At the DFT (r2SCAN) level, the sigma-phase Pt4Ta11 (110) surface shows a surface energy of 2.86 J/m2.

According to r²SCAN+rVV10, the (010) surface of LiTeBr4 (space group P-1) has a surface energy of 0.19 J/m2.

According to DFT (r2SCAN), the Hf2Si4Ti3 (110) surface (space group No. 92) has a surface energy of 2.17 J/m2.

At the RPBE level, the (105) surface of Cu3Ag4 (space group I4/mmm) shows a surface energy of 0.78 J/m2.

According to DFT (r2SCAN), the GaN2Zr4 (10-10) surface (space group No. 194) has a surface energy of 1.71 J/m2.

At the DFT (r2SCAN) level, the AlGeZr2 (012) surface (space group No. 11) shows a surface energy of 1.66 J/m2.

According to r²SCAN+rVV10, the CuHgTe2 (102) surface (space group No. 122) has a surface energy of 0.44 J/m2.

According to r²SCAN+rVV10, the Bi2CdS4 (0001) surface (space group No. 166) has a surface energy of 0.14 J/m2.

At the DFT (r2SCAN) level, the (101) surface of Ag16Ga7SbB8S32 (space group I-4) shows a surface energy of 0.38 J/m2.

According to r²SCAN+rVV10, the (110) surface of iron trialuminide (FeAl3) (space group No. 136) (no spin) has a surface energy of 2.16 J/m2.

At the DFT (r2SCAN) level, the BF5Li2 (001) surface (space group No. 141) (remark: may be polar) shows a surface energy of 2.36 J/m2.

According to DFT (r2SCAN), the (001) surface of Lu17Al6WO36 (space group P1) (remark: may be polar) has a surface energy of 1.38 J/m2.